First-principles data

TiTe4 (space group P4/mcc) by PBEsol -> C33 43.55 GPa, C44 17.53 GPa, Hill-averaged Poisson ratio 0.241, polycrystalline longitudinal sound velocity 3.164 km s⁻¹, speed of sound (shear waves, polycrystal) 1.847 km s⁻¹, elastic-constant Debye temperature TD 201.7 K
ordered WGe0.5Si1.5 (space group No. 129) by PBEsol -> C33 505.0 GPa, C44 196.3 GPa, Hill-averaged Poisson ratio 0.173, polycrystalline longitudinal sound velocity 6.664 km s⁻¹, speed of sound (shear waves, polycrystal) 4.190 km s⁻¹, elastic-constant Debye temperature TD 573.3 K
ScZr2ZnN (scandium zirconium zinc nitride) (space group No. 123) by LDA -> C33 275.6 GPa, C44 83.61 GPa, Hill-averaged Poisson ratio 0.244, polycrystalline longitudinal sound velocity 6.608 km s⁻¹, speed of sound (shear waves, polycrystal) 3.847 km s⁻¹, elastic-constant Debye temperature TD 500.7 K
ScPt2Al3 (space group P6/mmm) by PBEsol -> C33 339.8 GPa, C44 76.22 GPa, orientationally averaged unscreened plasma frequency 4.838 eV, intraband plasma energy for polarisation parallel to the basal plane 4.281 eV, unscreened plasma frequency along c 5.794 eV, ⟨ρλ⟩ (orientational average) 13.96 10⁻¹⁶ Ω m²